amorphous InGaZnO4, O atom (bonded to 1 In, 1 Ga and 2 Zn; 3.27 Å from the defect) at interstitial H (charge -1; as H on metal; nearest metals Zn at 1.6 Å, Ga at 1.9 Å, Zn at 2.7 Å, Zn at 3.0 Å and Zn at 3.6 Å) | r2SCAN meta-GGA (remark: such values missed their lab check; a learned potential made the glass; usually not the lowest form at this charge) | oxygen-17 quadrupolar coupling C_Q -2.88 MHz | quadrupolar asymmetry 0.77